Simulation summary

r2SCAN+rVV10//rev-vdW-DF2 predicts that the surface reaction SiH3Cl* → SiH3* + Cl* over NiSi(111) (Ni/Si termination) at an acac coverage of 1.9 per nm² (1.54 nm² cell, acac: acetylacetonate) (remark: the same calculation in rev-vdW-DF2 missed its lab check on clean surfaces' barriers; the clean surface was searched harder than the layer; getting through the layer probably has a higher barrier; the clean surface's cell may differ in width; it binds differently on the clean surface) has a transition-state energy relative to that on the clean surface, both referenced to the gas phase of -0.49 eV.

RPBE//rev-vdW-DF2 gives the reaction Ru(Me-amd)2(CO)2* → Ru(Me-amd)2(CO)* + CO* on Ru(0001) precovered with 5.7 NH per nm² (1.59 nm² cell, Me-amd: N,N'-dimethylacetamidinate) (remark: the clean surface was searched harder than the layer; it binds differently on the clean surface) a transition-state energy relative to that on the clean surface, both referenced to the gas phase of 1.62 eV.

optB88-vdW//rev-vdW-DF2 predicts that the reaction Al(CH3)2Cl* → Al(CH3)2* + Cl* on Al-terminated γ-TiAl(110) precovered with 7.3 Br per nm² (1.37 nm² cell) (remark: the same calculation in rev-vdW-DF2 missed its lab check on clean surfaces' barriers; the layer has a lower arrangement that the search missed; the surface itself rearranges; may include a further rebuilding of the surface; it binds differently on the clean surface) has a transition-state energy relative to that on the clean surface, both referenced to the gas phase of 0.31 eV.

RPBE//rev-vdW-DF2 predicts that the reaction Co(acac)2* → Co(acac)* + acac* on Si-terminated CoSi2(111) precovered with 2.7 acac per nm² (1.49 nm² cell, acac: acetylacetonate) (remark: the barrier may be far too high, as the path may not begin at the reactant's lowest pose; the layer rearranges into a higher form than its reference, and a lower one may exist; the search may have missed a lower arrangement of the layer; it binds differently on the clean surface) has a transition-state energy relative to that on the clean surface, both referenced to the gas phase of 3.21 eV.

RPBE//rev-vdW-DF2 gives H abstraction from CH3CH2I* forming CH3CHI* and H* on Mo(110) functionalized with 2.3 acac per nm² (1.75 nm² cell, acac: acetylacetonate) (remark: the layer has a lower arrangement that the search missed; the clean surface's value is doubtful; the clean surface's cell may differ in width) a transition-state energy relative to that on the clean surface, both referenced to the gas phase of 1.60 eV.

r2SCAN+rVV10//rev-vdW-DF2 gives *Ta(CH3)3Cl2 decomposition to *Ta(CH3)2Cl2 + *CH3 over the Si-terminated (10-12) facet of TaSi2 already covered by 7.9 Cl adatoms per nm² (periodic surface cell of 1.53 square nanometres) (remark: the same calculation in rev-vdW-DF2 missed its lab check on clean surfaces' barriers; the surface itself rearranges; counts from the reactant's rearranged layer; the top may be too high, as its layer is in a higher form than the reactant's; may include a further rebuilding of the surface; DFT didn't follow the whole path; it binds differently on the clean surface) a transition-state energy relative to that on the clean surface, both referenced to the gas phase of 1.51 eV.

r2SCAN+rVV10//rev-vdW-DF2 gives the reaction Rh(CH2CHCHCH2)(Cp)* → Rh(CH2CHCCH2)(Cp)* + H* on Rh(111) precovered with 12.7 H per nm² (1.57 nm² cell) (remark: the same calculation in rev-vdW-DF2 missed its lab check on clean surfaces' barriers; the barrier may be too high, as the path starts above the reactants' lowest state; the slab's lower magnetic state isn't used; it binds differently on the clean surface) a transition-state energy relative to that on the clean surface, both referenced to the gas phase of 2.02 eV.

rev-vdW-DF2 predicts that the reaction Ir(MeCp)(cod)* → Ir(MeCp)* + cod* on Ir(111) precovered with 7.4 O per nm² (1.61 nm² cell, cod: 1,5-cyclooctadiene) (remark: this method missed its lab check on clean surfaces' barriers; DFT didn't follow the whole path; it binds differently on the clean surface; the clean surface's value is doubtful) has a transition-state energy relative to that on the clean surface, both referenced to the gas phase of 0.20 eV.

optB88-vdW//rev-vdW-DF2 gives the decomposition of SiH3N(CH3)2* into SiH2N(CH3)2* and H* over Si-terminated C54 TiSi2(111) with C6H6 preadsorbed at 1.7 × 10¹⁴ cm⁻² (periodic surface cell of 1.82 square nanometres) (remark: the same calculation in rev-vdW-DF2 missed its lab check on clean surfaces' barriers; the clean surface's cell may differ in width) a transition-state energy relative to that on the clean surface, both referenced to the gas phase of -0.07 eV.

rev-vdW-DF2 gives the reaction MoI4* + H* → MoI3* + HI* on Si-terminated Mo3Si(110) precovered with 14.8 H per nm² (periodic surface cell of 1.35 square nanometres) (remark: this method missed its lab check on clean surfaces' barriers; the barrier may be far too high, as the path may not begin at the reactant's lowest pose; the layer rearranges into a higher form than its reference, and a lower one may exist; only an estimate, as no saddle converged) a transition-state energy relative to that on the clean surface, both referenced to the gas phase of 1.67 eV.

RPBE//rev-vdW-DF2 predicts that the reaction Si3H8* → SiH3SiH2SiH2* + H* on Co/Si-terminated CoSi(100) precovered with 1.9 (EtCp) per nm² (1.56 nm² cell) (remark: the barrier may be too low, as DFT didn't follow the whole path; the clean surface's cell may differ in width; the clean surface's value is doubtful) has a transition-state energy relative to that on the clean surface, both referenced to the gas phase of 0.75 eV.

optB88-vdW//rev-vdW-DF2 gives the reaction NiCp(NO)* → Ni(NO)* + (Cp)* on Ni-terminated δ-Ni2Si(100) (axes b < a < c) precovered with 7.6 H per nm² (periodic surface cell of 1.05 square nanometres) (remark: the same calculation in rev-vdW-DF2 missed its lab check on clean surfaces' barriers; the barrier may be too high, as the path starts above the reactants' lowest state; the layer rearranges into a higher form than its reference, and a lower one may exist; the clean surface was searched harder than the layer) a transition-state energy relative to that on the clean surface, both referenced to the gas phase of 0.99 eV.

RPBE//rev-vdW-DF2 gives the reaction Ru(chd)(CO)3* → Ru(chd)(CO)2* + CO* on Al-terminated RuAl(100) precovered with 22.3 Ru per nm² (1.61 nm² cell, chd: 1,3-cyclohexadiene) (remark: the barrier may be too high, as the path starts above the reactants' lowest state; the search may have missed a lower arrangement of the layer; it binds differently on the clean surface) a transition-state energy relative to that on the clean surface, both referenced to the gas phase of -3.13 eV.

rev-vdW-DF2 predicts that the reaction Al(dmap)* → Al* + dmap* on Al-terminated θ-CuAl2(001) precovered with 2.7 dmap per nm² (1.83 nm² cell, dmap: 1-dimethylamino-2-propoxide) (remark: this method missed its lab check on clean surfaces' barriers; the layer rearranges into a higher form than its reference, and a lower one may exist; the search may have missed a lower arrangement of the layer; only an estimate, as no saddle converged; it binds differently on the clean surface; the clean surface's cell may differ in width; the clean surface's value is doubtful) has a transition-state energy relative to that on the clean surface, both referenced to the gas phase of 1.81 eV.

r2SCAN+rVV10//rev-vdW-DF2 gives the reaction Si2Cl6* → SiCl2SiCl3* + Cl* on Si-terminated PtSi(011) (axes b < a < c) precovered with 5.7 Cl per nm² (1.58 nm² cell) (remark: the same calculation in rev-vdW-DF2 missed its lab check on clean surfaces' barriers; the surface itself rearranges; DFT didn't follow the whole path; it binds differently on the clean surface) a transition-state energy relative to that on the clean surface, both referenced to the gas phase of 2.25 eV.

r2SCAN+rVV10//rev-vdW-DF2 gives the step WOCl4* + H* -> WOCl3* + HCl* on Si-terminated tetragonal WSi2(112) at 7.2 H per nm² precoverage (periodic surface cell of 1.24 square nanometres) (remark: the same calculation in rev-vdW-DF2 missed its lab check on clean surfaces' barriers; the barrier may be too high, as the path starts above the reactants' lowest state; the layer rearranges into a higher form than its reference, and a lower one may exist; the clean surface's value is doubtful; the barrier may be too low, as DFT didn't follow the whole path; the clean surface was searched harder than the layer; DFT didn't follow the whole path; further bonds break past the saddle) a transition-state energy relative to that on the clean surface, both referenced to the gas phase of 1.00 eV.

r2SCAN+rVV10//rev-vdW-DF2 predicts that the splitting of surface-bound ScBr3 into surface-bound ScBr2 and Br on the Al/Sc-terminated (111) face of Al3Sc already carrying 8.6 CH3 adsorbates per square nanometer (periodic surface cell of 1.16 square nanometres) (remark: the same calculation in rev-vdW-DF2 missed its lab check on clean surfaces' barriers; the barrier may be too high, as the path starts above the reactants' lowest state; the saddle has no imaginary mode on a rigid slab; it binds differently on the clean surface) has a transition-state energy relative to that on the clean surface, both referenced to the gas phase of 2.68 eV.

optB88-vdW//rev-vdW-DF2 gives the reaction N2* → 2 N* on Si-terminated NbSi2(10-12) precovered with 15.6 Si per nm² (1.53 nm² cell) (remark: the same calculation in rev-vdW-DF2 missed its lab check on clean surfaces' barriers; the layer has a lower arrangement that the search missed; the barrier may be far too high, as the path may not begin at the reactant's lowest pose; the layer is metastable; it binds differently on the clean surface) a transition-state energy relative to that on the clean surface, both referenced to the gas phase of 0.57 eV.

optB88-vdW//rev-vdW-DF2 gives the decomposition of surface-bound SiH2I2 to surface-bound SiH2I and I on Si-terminated NiSi2(111) bearing an I precoverage of 6.1 per nm² (periodic surface cell of 1.15 square nanometres) (remark: the same calculation in rev-vdW-DF2 missed its lab check on clean surfaces' barriers; it binds differently on the clean surface) a transition-state energy relative to that on the clean surface, both referenced to the gas phase of 0.59 eV.

rev-vdW-DF2 predicts that the reaction Mo(CO)6* → Mo(CO)5* + CO* on Si-terminated tetragonal MoSi2(112) precovered with 4.8 CH3 per nm² (1.65 nm² cell) (remark: this method missed its lab check on clean surfaces' barriers; the surface itself rearranges; the layer rearranges into a higher form than its reference, and a lower one may exist; it binds differently on the clean surface) has a transition-state energy relative to that on the clean surface, both referenced to the gas phase of 2.35 eV.

RPBE//rev-vdW-DF2 gives the reaction Ni(Me-amd)2* → Ni(Me-amd)* + Me-amd* on Al/Ni-terminated NiAl(110) precovered with 7.3 CH3 per nm² (1.64 nm² cell, Me-amd: N,N'-dimethylacetamidinate) (remark: it binds differently on the clean surface; the top lies below the separated reactants or products) a transition-state energy relative to that on the clean surface, both referenced to the gas phase of 2.97 eV.

RPBE//rev-vdW-DF2 predicts that the reaction AlH3(N(CH3)3)* → AlH3* + N(CH3)3* on Al-terminated Al3Ti(110) precovered with 6.4 I per nm² (periodic surface cell of 1.4 square nanometres) (remark: the layer has a lower arrangement that the search missed; only an estimate, as no saddle converged; it binds differently on the clean surface) has a transition-state energy relative to that on the clean surface, both referenced to the gas phase of 0.86 eV.

optB88-vdW//rev-vdW-DF2 gives the reaction SiH4* + F* → SiH3* + HF* on Ru/Si-terminated CsCl-type RuSi(110) precovered with 12.3 F per nm² (periodic surface cell of 0.97 square nanometres) (remark: the same calculation in rev-vdW-DF2 missed its lab check on clean surfaces' barriers; the layer has a lower arrangement that the search missed; the surface itself rearranges; the layer rearranges into a lower form than its reference; may include a further rebuilding of the surface; it binds differently on the clean surface) a transition-state energy relative to that on the clean surface, both referenced to the gas phase of 1.99 eV.